Within PBEsol, ordered SnAs0.5P0.5 (P4/mmm) (remark: doubtful) is found to have a D(E) averaged from about 0.4 eV below to about 0.4 eV above E_F of 0.342 states/eV per atom.